Crystal, Symmetry, Method, Energy of formation [eV per atom]
Ge₆Sn₂Se₇Te, "Pm, #6", r2SCAN, -0.21